the gas-phase dissociative ionization e⁻ + VMe → V + CH3⁺ + 2 e⁻ was studied in ωB97M-V//ωB97X-D3(BJ) (remark: not checked against measurements; a ground state's spin is unsure), where its thermochemical threshold Eth(0 K) equals 11.95 eV. Within RPBE on rescaled r2SCAN geometries, a free-standing 0.61 nm diameter [111] nanowire of tungsten (Im-3m, #229) (5 atoms/cell) (remark: not checked against measurements) is found to have an energy ΔE above the bulk crystalline phase (T = 0 K) of 2.193 eV per atom and an effective surface energy γ_eff at 0 K (excess energy per nominal area) of 3.29 J m⁻². Within LAK on r2SCAN geometries, a Ga atom (bonded to 5 O; 2.50 Å from the defect) at interstitial H (charge -1; as a hydroxyl; nearest metals In at 2.5 Å, Ga at 2.5 Å, In at 2.6 Å, In at 2.6 Å and In at 2.9 Å) in amorphous In-Ga mixed oxide with a molar In-to-Ga ratio of 2:1 (remark: such values missed their lab check; a learned potential made the glass; it may ionize in a larger cell; metals trap two of the electrons, and in HSE06 such forms are almost never as stable as charge +1; includes a lasting rearrangement of the glass) is found to have a nuclear quadrupole coupling constant C_Q of ⁷¹Ga of 20.3 MHz. Within transition-state theory on r2SCAN+rVV10, the reaction Mo(CO)6 → Mo(CO)5* + CO* at a full inhibitor layer of butyl(dimethylamino)dimethylsilane (bound by SiMe2(nBu)(NMe2) → SiC8H20N* + ½ H2; 2.0 per nm²), less one molecule per cell, on clean Mo(110) (A = 1.54 nm², P = 10 Pa) (remark: not checked against measurements; with estimated vibrations) is found to have a log10(net TOF / s⁻¹) at 150 °C, without competing reactions of 4.2, a log10(net TOF / s⁻¹) at 250 °C, without competing reactions of 4.2 and a log10(net TOF / s⁻¹) at 350 °C, without competing reactions of 4.1. An O atom (bonded to 2 In and 2 Zn; 3.94 Å from the defect) at interstitial H (charge +1; as a hydroxyl; nearest metals Ga at 2.3 Å, In at 2.5 Å, In at 2.8 Å, In at 3.1 Å and Zn at 3.2 Å) in a-InGaZnO4 obtained at a quenching rate of 3 K ps⁻¹ was studied in LAK on r2SCAN geometries (remark: such values missed their lab check; a learned potential made the glass), where its nuclear quadrupole coupling constant C_Q of ¹⁷O equals 1.82 MHz. Within r2SCAN, P42/nmc Hf0.5Zr0.5O2 containing 1.56% uncompensated V_O per O site (in-plane lattice fixed to the polar phase's (111) plane at -2% biaxial strain, most stable orientation of this phase, one Hf16Zr16O63 special quasirandom structure) (remark: not checked against measurements; the tetragonal cell is distorted, and is tetragonal only on average) is found to have an ε∞ (mean) of 4.94. The reaction [C6H5N]H* + Ru(EtCp)2 → [C6H5N]Ru(EtCp)* + EtCpH (Ru(EtCp)2 = bis(ethylcyclopentadienyl)ruthenium) at a full inhibitor layer of aniline (bound by aniline + OH* → C6H6N* + H2O; 2.3 per nm²), less one molecule per cell, on hydroxylated m-ZrO2(-111) with 4.5 bridging OH/nm² (A = 1.33 nm², P = 10 Pa) was studied in transition-state theory on optB88-vdW//r2SCAN+rVV10 (remark: not checked against measurements; with estimated vibrations), where its log10 of the forward rate constant from the adsorbed state (s⁻¹) at 250 °C equals -14.2. Within HSE06 on r2SCAN geometries, an In atom (bonded to 5 O; 3.30 Å from the defect) at an O vacancy holding one H (charge +1; as H on metal; the missing O was bonded to 1 In and 2 Ga; nearest metals Ga at 1.8 Å, In at 2.0 Å, Ga at 2.7 Å, Zn at 3.2 Å and In at 3.3 Å) in amorphous In-Ga-Zn oxide (In:Ga:Zn = 2:1:1) (remark: such values missed their lab check, which had only other elements; a learned potential made the glass) is found to have a C_Q(¹¹⁵In) of 239 MHz. P-site-doped InP (F-43m) with 7.3×10²⁰ S atoms per cm³ (3.7% of that sublattice) (periodically repeated neutral impurity, at the pure host's r2SCAN+rVV10 lattice constants, SOC not included) was studied in r2SCAN (remark: not checked against measurements), where its free-electron density normalized to the dopant density (n/N_dop) equals 1. Within r2SCAN, an O atom (bonded to 1 In, 2 Ga and 1 Zn; 2.32 Å from the defect) at interstitial H (charge -1; as H on metal; nearest metals Ga at 1.6 Å, In at 1.9 Å, Ga at 2.7 Å, Zn at 3.1 Å and Ga at 3.2 Å) in amorphous mixed oxide of indium, gallium and zinc in the atomic proportions 2:2:1 (remark: not checked against measurements; a learned potential made the glass; usually not the lowest form at this charge; without the cell's charged background, about 0.2 eV higher per unit of positive charge; with the core hole its sign may differ) is found to have an initial-state O 1s core-level shift (CLS) from the mean O binding energy in the defect-free film of -0.15 eV and an initial-state O 1s core-level binding energy shift relative to the same atom in the defect-free structure of -0.36 eV. NH3 adsorbed on the (111) face of iridium after preadsorption of 1.2 C5H4CH3 groups per nm² (surface cell area 1.61 nm²) was studied in r2SCAN+rVV10//rev-vdW-DF2 (remark: the same calculation in rev-vdW-DF2 missed its lab check on clean surfaces; the clean surface's cell may differ in width), where its ΔE_ads relative to the clean surface (positive = weaker adsorption) equals 0.24 eV. Within HSE06 at r2SCAN's lattice, the complex formed by C incorporated on the O sublattice and an O vacancy in corundum (aluminum oxide) (C1 geometry, q = 0) is found to have a ⟨d(C–Al)⟩ over 3 Al neighbors of the defect C of 1.867 Å. Within B2GP-PLYP-D3(BJ)//ωB97X-D3(BJ), the gas-phase dissociation Hf(SiMe3)Cl3 → Hf(SiMe3)Cl2 + Cl (remark: not checked against measurements) is found to have an energy required to break the bond at T = 0 K of 5.58 eV. Within ωB97M-V//ωB97X-D3(BJ), the gas-phase dissociative electron attachment e⁻ + SiCl3(OMe) → SiCl3⁻ + OCH3 (remark: not checked against measurements) is found to have a thermochemical threshold Eth(0 K) of 2.00 eV. The reaction C2H5O* + H2 → EtOH + H* at a full inhibitor layer of ethanol (bound by EtOH + OH* → C2H5O* + H2O; 5.6 per nm²) on Cu2O(100) with 5.6 bridging OH per nm² (a model of copper's native oxide) (1.43 nm² cell) was studied in HSE06-D3(BJ)//r2SCAN+rVV10 (remark: r2SCAN+rVV10 missed its lab check on layers' densities and losses), where its activation barrier from the adsorbed state equals 1.19 eV, its saddle-point energy relative to the isolated reactants equals 1.13 eV and its reaction energy to the fully separated products, referenced to the separated reactants equals 0.20 eV. Within r2SCAN+rVV10//rev-vdW-DF2, the surface dissociation step HCO* + * → CO* + H* on N/Ti-terminated TiN(100) (remark: the same calculation in rev-vdW-DF2 missed its lab check) is found to have an ETS − EIS, with the adsorbed reactant as initial state of 0.56 eV.